First-principles data

compound & space group & method & volume [A^3/atom] \\
\hline
Co$_{3}$Ga & Fm$\bar{3}$m, #225 & PET-OMat-S (machine-learned potential) & 12 \\